HISS run on near-interface V_O in a HfO2/SiO2/Si(001) heterostructure, 2.1 Å into the amorphous SiO2 from interface 2, the first interface of SiO2 with HfO2, at a site bonded to 2 Si (remark: one site in one model; includes a wider rearrangement of the stack; not converged with the cell's size; the same calculation in HSE06 missed its lab check) finished: effective U for charge state +1 = -0.89 eV
DFT-HSE06 run on V_Ge near the interface of a pseudomorphic Si0.75Ge0.25 epilayer on Si(001), 3.4 Å into the Si0.75Ge0.25 from interface 1, at a site bonded to 2 Ge + 2 Si (remark: one site in one model; includes a wider rearrangement of the stack; this method missed its lab check) finished: effective U for charge state +1 = -0.15 eV, effective U for charge state 0 = 0.79 eV, effective U for charge state -1 = 0.16 eV
TASK run on Se vacancy near the interface of h-BN on monolayer WSe2, 1.6 Å into the monolayer WSe2 from interface 2, at a site bonded to 3 W (remark: one site in one model; includes a wider rearrangement of the stack; not converged with the cell's size; the same calculation in HSE06 missed its lab check) finished: effective U for charge state -1 = 0.82 eV
DD-PBE0 run on interstitial oxygen in amorphous InGaZnO4, at a site where it rests at charge 0 as a peroxide ion, with O bonded to In at 2.22 Å, and O bonded to Ga at 1.92 Å, Ga at 2.08 Å, In at 2.39 Å (remark: a learned potential made the glass; not checked against measurements, and a related check on crystals missed; a single hole may be bound too weakly; one site in one model; includes a lasting rearrangement of the glass) finished: effective electron–electron correlation energy U = -0.25 eV